BEEF-vdW predicts that Zr4C3O [Cmmm, orthorhombic] has a cell volume per atom of 12.9 Å³/atom.

PET-OMat-S (machine-learned potential) predicts that Ir12CoRu2 [I4/m, tetragonal] has a cell volume per atom of 14.2 Å³/atom.